Task: estimate the SCAN result for MgHg4Se3Te2 in R3m (remark: doubtful: it includes the strain energy of another functional's geometry).
Answer: formation energy per atom -0.39 eV/atom

Task: estimate the MACE-MPA-0 (machine-learned potential) result for tantala (Ta2O5) in #139.
Answer: formation energy per atom -2.91 eV/atom
In experiments on Ta2O5 (phase not stated), the formation enthalpy is -488.8 kcal/mol (298 K, combustion calorimetry).

Task: estimate the DFT (PBEsol) result for InGaSe2 in #23.
Answer: formation energy per atom -0.40 eV/atom

Q: What does MACE-MPA-0 (machine-learned potential) give for CoFe in #187?
A: The formation energy per atom is 0.07 eV/atom.

Task: estimate the DFT (PBEsol) result for Y4Bi2NbSbO14 in #12 (remark: doubtful: it includes the strain energy of another functional's geometry).
Answer: formation energy per atom -2.64 eV/atom

Q: What does DFT (PBEsol) give for SnSiGe2 in R3m (remark: doubtful: it includes the strain energy of another functional's geometry)?
A: The formation energy per atom is 0.08 eV/atom.

Task: estimate the DFT (PBEsol) result for LaCuGa3 in I-4m2 (remark: doubtful: it includes the strain energy of another functional's geometry).
Answer: formation energy per atom -0.54 eV/atom

Task: estimate the PET-OMat-S (machine-learned potential) result for Sn2Sc2Se5 in #8.
Answer: formation energy per atom -1.06 eV/atom

Q: What does PBE+U give for Ag2Ni2Si2O7 in #40?
A: The formation energy per atom is -1.87 eV/atom.

Task: estimate the DFT (PBE) result for MoReB2 in #109.
Answer: formation energy per atom -0.28 eV/atom

Task: estimate the DFT (PBE) result for SnGe2O6 in C222.
Answer: formation energy per atom -1.43 eV/atom

Q: What does PET-OMat-S (machine-learned potential) give for SnGeSi6 in #8 (Cm-ordered, unlike-pair fraction 50%)?
A: The formation energy per atom is 0.08 eV/atom.

Task: estimate the r2SCAN meta-GGA result for Pb6SeTe5 in P2/m.
Answer: formation energy per atom -0.53 eV/atom

Task: estimate the DFT-LDA result for Ga4Te2SeS in #156.
Answer: formation energy per atom -0.45 eV/atom

Q: What does r2SCAN meta-GGA give for PtAg3 in #221?
A: The formation energy per atom is -0.02 eV/atom.

Task: estimate the PET-MAD-S 1.6 (machine-learned potential) result for D022 NbAl3 in I4/mmm.
Answer: formation energy per atom -0.47 eV/atom